DFT results

compound & space group & functional & remark & bulk modulus [GPa] \\
\hline
InGaBP3 & P63mc & DFT (PBEsol) & - & 86 \\
Ba₂TiSnS₆ & Fm3̄m, #225 & DFT-LDA & - & 77 \\
Ba₂LaAgF₈ & I4/mmm, #139 & PET-MAD-S 1.6 (machine-learned potential) & - & 64 \\
ZrAl₂Mn₃ & P4/mmm, #123 & PET-OMat-S (machine-learned potential) & doubtful: it relaxed to a cell whose proportions differ from the given one's by over 8% & 102 \\
YScAg2 & P4/mmm & HSE06 hybrid DFT & - & 75 \\
CdAlInS4 & I-4 & DFT (PBEsol) & - & 24 \\
Hf₄AuGa & I422, #97 & DFT (PBEsol) & - & 135 \\
In₂SnF₄ & I4/mmm, #139 & r2SCAN+rVV10 & - & 35 \\